DFT results

[mBJ] CsMgZn3As3 (#25): electron effective mass m* = 0.27 m₀
[rVV10] GeBi2S4 (#166): electron effective mass m* = 0.22 m₀
[DFT (r2SCAN)] YAgS2 (#113): electron effective mass m* = 0.48 m₀
[DFT (r2SCAN)] Ga6PAs2Sb3 (#8) (remark: doubtful: the gap is so narrow that the bands may be inverted): electron effective mass m* = 0.04 m₀
[r2SCAN+D3(BJ)] HfTiS4 (C2/m) (remark: doubtful): electron effective mass m* = 0.58 m₀
[SCAN] Be3HgSe4 (#215): electron effective mass m* = 0.16 m₀
[DFT-PBEsol] ordered Cd0.25Zn0.75S0.25Te0.75 (#8): electron effective mass m* = 0.09 m₀
[GAM] CdZn2Te3 (#36): electron effective mass m* = 0.09 m₀